According to r2SCAN+U, monoclinic ZnNiTe$_{3}$O$_{8}$ in C2 has a m$_{e}$* of 3.10 m₀.
According to r2SCAN+rVV10, tetragonal MgAl$_{2}$Te$_{4}$ in I$\bar{4}$ has a m$_{e}$* of 0.55 m₀.
At the DFT (r2SCAN) level, rhombohedral Li$_{6}$SeO$_{6}$ in R$\bar{3}$ shows a m$_{e}$* of 0.70 m₀.
At the r2SCAN+rVV10 level, K2Na2SeS in P4mm shows a m$_{e}$* of 0.30 m₀.
At the r2SCAN+rVV10 level, RbAl(NH2)4 in P4/n shows a m$_{e}$* of 0.43 m₀.
At the r2SCAN+rVV10 level, Na2ReCl6 in R-3 shows a m$_{e}$* of 6.20 m₀.
According to DFT (r2SCAN), tetragonal Ti$_{3}$Pt$_{4}$Bi$_{2}$Sb$_{2}$ in I$\bar{4}$2m has a m$_{e}$* of 0.58 m₀.
At the r2SCAN+rVV10 level, LiPbPuCl6 in P-31c shows a m$_{e}$* of 36.00 m₀.
According to DFT (r2SCAN), tetragonal Hf$_{2}$Pd$_{2}$GaBi in I$\bar{4}$2d has a m$_{e}$* of 0.55 m₀.
According to r2SCAN+U, orthorhombic SrCr$_{10}$O$_{15}$ in Cmce has a m$_{e}$* of 9.00 m₀.
According to DFT (r2SCAN), monoclinic Sr$_{2}$Ge$_{3}$O$_{8}$ in C2/m has a m$_{e}$* of 0.38 m₀.
According to DFT (r2SCAN), orthorhombic HoWB$_{4}$ in Pbam has a m$_{e}$* of 0.51 m₀.
According to DFT (r2SCAN), monoclinic AgAsS$_{2}$ in P2$_{1}$ has a m$_{e}$* of 0.40 m₀.
According to r2SCAN+U, trigonal Ba$_{3}$Fe$_{2}$RhO$_{9}$ in P$\bar{3}$m1 has a m$_{e}$* of 1.70 m₀.
At the r2SCAN+rVV10 level, orthorhombic Ca$_{3}$GeBr$_{2}$ in Immm shows a m$_{e}$* of 0.38 m₀.
At the r2SCAN+rVV10 level, monoclinic Cs$_{2}$K$_{3}$TlBr$_{6}$ in C2/m shows a m$_{e}$* of 0.89 m₀.